Simulation summary

PH3 adsorption complex on clean Ni(100), coverage 1.04 per nm², intact; r2SCAN+rVV10 (remark: at best metastable, as a reacted form is lower in r2SCAN+rVV10); E_def(surface): 0.04 eV; adsorbate contribution to the deformation energy: 0.04 eV; ΔE_int of the deformed adsorbate and slab: -1.78 eV; adsorption energy contribution from nonlocal vdW correlation: -0.22 eV; ΔE_ZPE on adsorption: 0.08 eV; highest adsorbate harmonic frequency: 2390 cm-1
EtSH adsorbed on bare monoclinic ZrO2(001), coverage 0.93 per nm², intact; r2SCAN+rVV10 (remark: the surface is metastable, as it has a lower form; at best metastable, as a reacted form is lower in r2SCAN+rVV10); E_def(surface): 0.16 eV; adsorbate contribution to the deformation energy: 0.05 eV; ΔE_int of the deformed adsorbate and slab: -1.40 eV; adsorption energy contribution from nonlocal vdW correlation: -0.29 eV
CO/α-cristobalite SiO2(101) with 4.9 Cl nm⁻², coverage 0.61 per nm², intact; r2SCAN+rVV10; E_def(surface): 0.01 eV; adsorbate contribution to the deformation energy: 0.00 eV; ΔE_int of the deformed adsorbate and slab: -0.17 eV; adsorption energy contribution from nonlocal vdW correlation: -0.11 eV; ΔE_ZPE on adsorption: 0.02 eV; highest adsorbate harmonic frequency: 2192 cm-1
SiMe3(NMe2) adsorbed on bare tetragonal SrTiO3(001), TiO2-ended, coverage 0.83 per nm², intact; r2SCAN+rVV10 (remark: the real surface's reconstruction is left out; at best metastable, as a reacted form is lower in r2SCAN+rVV10); E_def(surface): 0.23 eV; adsorbate contribution to the deformation energy: 0.20 eV; ΔE_int of the deformed adsorbate and slab: -2.04 eV; adsorption energy contribution from nonlocal vdW correlation: -0.56 eV
C2H6 on an aminated monoclinic HfO2(001) slab with 3.8 bridging NH2 and 3.8 bridging OH per nm², coverage 0.95 per nm², intact; r2SCAN+rVV10 (remark: the surface is metastable, as it has a lower form); E_def(surface): 0.00 eV; adsorbate contribution to the deformation energy: 0.00 eV; ΔE_int of the deformed adsorbate and slab: -0.33 eV; adsorption energy contribution from nonlocal vdW correlation: -0.20 eV
CF4 adsorption complex on clean Pd(111), coverage 0.95 per nm², intact; r2SCAN+rVV10; E_def(surface): 0.00 eV; adsorbate contribution to the deformation energy: 0.00 eV; ΔE_int of the deformed adsorbate and slab: -0.28 eV; adsorption energy contribution from nonlocal vdW correlation: -0.20 eV; ΔE_ZPE on adsorption: 0.01 eV; highest adsorbate harmonic frequency: 1242 cm-1
enolic acetylacetone molecule adsorbed on a clean IrO2(110) slab, coverage 0.83 per nm², intact; r2SCAN+rVV10 (remark: the thin slab distorts; at best metastable, as a reacted form is lower in r2SCAN+rVV10); E_def(surface): 0.75 eV; adsorbate contribution to the deformation energy: 4.29 eV; ΔE_int of the deformed adsorbate and slab: -8.67 eV; adsorption energy contribution from nonlocal vdW correlation: -0.65 eV
CO2 adsorbed on GaN(0001), with NH2 on three in four of the top Ga atoms and NH3 on the rest, coverage 0.95 per nm², intact; r2SCAN+rVV10 (remark: the slab has an unscreened polarization field; at best metastable, as a reacted form is lower in r2SCAN+rVV10); E_def(surface): 0.01 eV; adsorbate contribution to the deformation energy: 0.00 eV; ΔE_int of the deformed adsorbate and slab: -0.25 eV; adsorption energy contribution from nonlocal vdW correlation: -0.12 eV; ΔE_ZPE on adsorption: 0.01 eV; highest adsorbate harmonic frequency: 2403 cm-1
NH2 adsorbed on bare W-terminated WC(0001), coverage 1.14 per nm², intact; r2SCAN+rVV10 (remark: at best metastable, as a reacted form is lower in r2SCAN+rVV10); E_def(surface): 0.07 eV; adsorbate contribution to the deformation energy: 0.01 eV; ΔE_int of the deformed adsorbate and slab: -4.08 eV; adsorption energy contribution from nonlocal vdW correlation: -0.20 eV; ΔE_ZPE on adsorption: 0.14 eV; highest adsorbate harmonic frequency: 3276 cm-1
CO adsorbate on NH2/NH-terminated β-Si3N4(10-10) (4.5 NH2 nm⁻², 4.5 NH nm⁻²), coverage 0.76 per nm², intact; r2SCAN+rVV10; E_def(surface): 0.01 eV; adsorbate contribution to the deformation energy: 0.00 eV; ΔE_int of the deformed adsorbate and slab: -0.21 eV; adsorption energy contribution from nonlocal vdW correlation: -0.12 eV; ΔE_ZPE on adsorption: 0.02 eV; highest adsorbate harmonic frequency: 2178 cm-1
SiH2(NEt2)2 adsorbed on hydroxylated β-Ga2O3(010), with 5.8 terminal OH and 5.8 bridging OH per nm², coverage 0.49 per nm², intact; r2SCAN+rVV10 (remark: at best metastable, as a reacted form is lower in r2SCAN+rVV10); E_def(surface): 0.11 eV; adsorbate contribution to the deformation energy: 0.22 eV; ΔE_int of the deformed adsorbate and slab: -1.49 eV; adsorption energy contribution from nonlocal vdW correlation: -0.71 eV
B2H6 adsorbed on fluorinated rutile TiO2(110), with 5.2 terminal F and 5.2 bridging F per nm², coverage 0.87 per nm², intact; r2SCAN+rVV10 (remark: the surface is metastable, as it has a lower form; at best metastable, as a reacted form is lower in r2SCAN+rVV10); E_def(surface): 0.00 eV; adsorbate contribution to the deformation energy: 0.00 eV; ΔE_int of the deformed adsorbate and slab: -0.21 eV; adsorption energy contribution from nonlocal vdW correlation: -0.15 eV
MoO2Cl2 adsorbed on bare NiO(100), coverage 0.73 per nm², intact; r2SCAN+rVV10 (remark: no Hubbard U); E_def(surface): 0.79 eV; adsorbate contribution to the deformation energy: 1.64 eV; ΔE_int of the deformed adsorbate and slab: -4.45 eV; adsorption energy contribution from nonlocal vdW correlation: -0.49 eV; ΔE_ZPE on adsorption: 0.03 eV; highest adsorbate harmonic frequency: 923 cm-1
GaEt3 adsorbed on 4H-SiC(0001), with one H on each top Si atom, coverage 1.02 per nm², intact; r2SCAN+rVV10; E_def(surface): 0.00 eV; adsorbate contribution to the deformation energy: 0.01 eV; ΔE_int of the deformed adsorbate and slab: -0.54 eV; adsorption energy contribution from nonlocal vdW correlation: -0.43 eV
N2 adsorbed on hydroxylated bixbyite In2O3(111) with 3.4 × 10¹⁴ bridging OH per cm², coverage 0.56 per nm², intact; r2SCAN+rVV10; E_def(surface): 0.00 eV; adsorbate contribution to the deformation energy: 0.00 eV; ΔE_int of the deformed adsorbate and slab: -0.21 eV; adsorption energy contribution from nonlocal vdW correlation: -0.11 eV; ΔE_ZPE on adsorption: 0.02 eV; highest adsorbate harmonic frequency: 2427 cm-1
Cl2 adsorbed on bare wurtzite ZnO(10-10), coverage 0.75 per nm², intact; r2SCAN+rVV10 (remark: at best metastable, as a reacted form is lower in r2SCAN+rVV10); E_def(surface): 0.18 eV; adsorbate contribution to the deformation energy: 0.13 eV; ΔE_int of the deformed adsorbate and slab: -1.17 eV; adsorption energy contribution from nonlocal vdW correlation: -0.19 eV; ΔE_ZPE on adsorption: 0.02 eV; highest adsorbate harmonic frequency: 385 cm-1
Zr(NEtMe)4 adsorbed on a free monolayer of WS2, coverage 0.72 per nm², intact; r2SCAN+rVV10; E_def(surface): 0.00 eV; adsorbate contribution to the deformation energy: 0.05 eV; ΔE_int of the deformed adsorbate and slab: -0.89 eV; adsorption energy contribution from nonlocal vdW correlation: -0.73 eV
AlMe2(OiPr) adsorbed on bare θ-TaN(0001), ending in Ta, coverage 1.12 per nm², intact; r2SCAN+rVV10 (remark: the surface is metastable, as it has a lower form; at best metastable, as a reacted form is lower in r2SCAN+rVV10); E_def(surface): 0.25 eV; adsorbate contribution to the deformation energy: 1.59 eV; ΔE_int of the deformed adsorbate and slab: -5.21 eV; adsorption energy contribution from nonlocal vdW correlation: -0.72 eV
pyridine adsorbed on bare α-Al2O3(1-102), coverage 0.82 per nm², intact; r2SCAN+rVV10; E_def(surface): 0.29 eV; adsorbate contribution to the deformation energy: 0.03 eV; ΔE_int of the deformed adsorbate and slab: -2.13 eV; adsorption energy contribution from nonlocal vdW correlation: -0.35 eV
adsorbed NF3 on fluorinated bixbyite-phase Y2O3(111) with a bridging F density of 3.1 nm⁻², coverage 0.52 per nm², intact; r2SCAN+rVV10 (remark: at best metastable, as a reacted form is lower in r2SCAN+rVV10); E_def(surface): 0.01 eV; adsorbate contribution to the deformation energy: 0.01 eV; ΔE_int of the deformed adsorbate and slab: -0.49 eV; adsorption energy contribution from nonlocal vdW correlation: -0.20 eV; ΔE_ZPE on adsorption: 0.03 eV; highest adsorbate harmonic frequency: 1056 cm-1
SiH3(NMe2) adsorbed on AlN(0001), with OH on three in four of the top Al atoms and H2O on the rest, coverage 1.00 per nm², intact; r2SCAN+rVV10 (remark: the slab has an unscreened polarization field; the surface is metastable, as it has a lower form; at best metastable, as a reacted form is lower in r2SCAN+rVV10); E_def(surface): 0.56 eV; adsorbate contribution to the deformation energy: 0.12 eV; ΔE_int of the deformed adsorbate and slab: -1.27 eV; adsorption energy contribution from nonlocal vdW correlation: -0.32 eV
ZnEt2 adsorbed on amorphous Ta2O5 with 4.7 OH per nm², coverage 0.79 per nm², intact; r2SCAN+rVV10 (remark: one small patch, and a learned potential made the glass; the surface is metastable, as it has a lower form); E_def(surface): 0.21 eV; adsorbate contribution to the deformation energy: 0.21 eV; ΔE_int of the deformed adsorbate and slab: -1.41 eV; adsorption energy contribution from nonlocal vdW correlation: -0.50 eV
adsorbed Cl2 on an unsupported WSe2 monolayer, coverage 0.66 per nm², intact; r2SCAN+rVV10; E_def(surface): 0.01 eV; adsorbate contribution to the deformation energy: 0.04 eV; ΔE_int of the deformed adsorbate and slab: -0.34 eV; adsorption energy contribution from nonlocal vdW correlation: -0.13 eV; ΔE_ZPE on adsorption: 0.01 eV; highest adsorbate harmonic frequency: 421 cm-1
SiHCl3 adsorbed on the hydroxylated (110) surface of rutile SnO2 carrying 4.7 terminal and 4.7 bridging OH per nm², coverage 0.78 per nm², intact; r2SCAN+rVV10; E_def(surface): 0.01 eV; adsorbate contribution to the deformation energy: 0.01 eV; ΔE_int of the deformed adsorbate and slab: -0.50 eV; adsorption energy contribution from nonlocal vdW correlation: -0.32 eV; ΔE_ZPE on adsorption: 0.02 eV; highest adsorbate harmonic frequency: 2350 cm-1